{"formula": "MoWTaP3", "sg": "R3", "case": "neutral W vacancy defect (Vac_W), supercell of 24 atoms", "xc": "r2SCAN meta-GGA", "DOS within ~0.4 eV of EF [states/eV per atom]": 0.341}